Calculated properties

We ran HSE06 on r2SCAN geometries on a Zn atom (neighbours O at 1.84, 1.85 and 1.93 Å; nearest metal In at 2.95 Å; 3.83 Å from the defect) at interstitial H (charge +1; as a hydroxyl; nearest metals In at 2.6 Å, In at 2.6 Å, Zn at 3.7 Å, Zn at 3.7 Å and Zn at 3.8 Å) in low-density non-crystalline InGaZnO4 (mass density 4.75 g/cm³) (remark: such values missed their lab check; a learned potential made the glass) and found that its ⁶⁷Zn NMR quadrupolar coupling parameter C_Q is 56.6 MHz and its electric-field-gradient (EFG) asymmetry η is 0.37.